Calculated properties

r2SCAN predicts that V₃N [C222₁, orthorhombic] has a ρ of 6.13 g cm⁻³, a cohesive energy of 5.50 eV/atom and a density of states at the Fermi energy of 0.609 per eV per atom. As measured, V3N (phase not stated) has a density of 5.987 g/cm³ (X-ray density).
r2SCAN gives Os₂ThP₂ [Pnma, orthorhombic] a cell volume per atom of 16.6 Å³ per atom.
r2SCAN predicts that Ga₂NiLa [Cmcm, orthorhombic] has a r2SCAN plasma frequency of 3.95 eV, a r2SCAN square-wire resistivity ρ (w = 8 nm, T = 300 K) of 33.8 μΩ cm, a ρ_ph(77 K) from Ziman's formula with r2SCAN of 5.22 μΩ cm, a Drude relaxation time at 300 K (r2SCAN) of 10.9 fs, a r2SCAN relative temperature coefficient of the electron-phonon resistivity, d(ln ρ)/dT, at 300 K of 0.353 % per K and a ρ_max/ρ_min over crystal directions of 1.61.
r2SCAN, from the optical spectrum predicts that WTaBaCsO₆ [F4̄3m, cubic] has a Drude plasma energy ħω_p of 2.79 eV.
r2SCAN gives TcRuB4 [Pmmn] a heat of formation of -0.41 eV/atom.
HSE06 gives SnLi₂Cs₂O₄ [P1̄, triclinic] a net magnetic moment μ of 0.00 μB per atom.
r2SCAN+rVV10 predicts that an AlNaKCsH₂F₄(111) slab [I4̄m2, tetragonal] has a specific surface energy of 0.50 J m⁻².
r2SCAN gives CuCaSF [P4/nmm, tetragonal] an aa component of the lattice thermal conductivity tensor at 300 K (BTE with r2SCAN force constants) of 2.49 W/m·K, a lattice thermal cond. κ_latt ∥ b (T = 300 K, r2SCAN, Boltzmann eq.) of 2.49 W/m·K, a r2SCAN BTE lattice thermal conductivity along c at 300 K of 0.93 W/m·K, a Λ at κ_cum/κ_L = 0.5 (r2SCAN phonon BTE, 300 K) of 2.8 nm, an isotopically pure average lattice thermal conductivity at 300 K (r2SCAN, BTE) of 1.98 W/m·K and a r2SCAN BTE 4ph share of heat-carrying phonon scattering at T = 300 K of 23.0 %.
r2SCAN+rVV10 gives Li₂GeSe₂ [P2₁/m, monoclinic] a net magnetic moment μ of 0.00 μB per atom.
r2SCAN predicts that a ZnPd(311) slab [Cmmm, orthorhombic] has a specific surface energy of 1.42 J m⁻².
a thermal average over PBEsol's bands (fitted to HSE06's) predicts that MoWS₄ [P6̄m2, hexagonal] (carriers: holes) has a valence-band conductivity effective mass based on HSE06 bands of 0.700 m0.
r2SCAN gives SnMg₃Li₂B₄ [P3̄m1, trigonal] a heat of formation of -0.16 eV/atom.
r2SCAN+DMFT at 600 K with a U on the anions predicts that Y2GaRuO6 [P21/c] (double counting: following, bands: r2scan, kelvin: 600, wavelength: 633) has a DMFT reflectance at 633 nm of 11 %, a DMFT absorption coefficient at 633 nm of 0.5 per μm, a DMFT absorption onset (α = 5 μm⁻¹) in the insulating state of 3.9 eV and a solar-weighted absorptance of the 200-nm-thick insulator film from dynamical mean-field theory of 6 %.
r2SCANh predicts that Zn₃Ge₂As₄P₂H₄ [I4̄2d, tetragonal] has a cell volume per atom of 18.2 Å³ per atom.
r2SCAN+rVV10 predicts that CuSrPF [P4/nmm, tetragonal] has a width of the energy window where the principal components of Re ε differ in sign of 0.23 eV, a C*_ab of 4, a CIE L* of 64, a CIELAB a* of -3, a CIE b* of -3 and a lowest principal plasma energy of 0.01 eV.
r2SCAN's bands fitted to HSE06's (with spin-orbit coupling) gives Ba4PdAs2 [I-42d] (temperature: 600, bands: hse06, carriers: electrons, doping: 19) an E_g of the adopted band structure in HSE06 with spin-orbit interaction of 0.93 eV.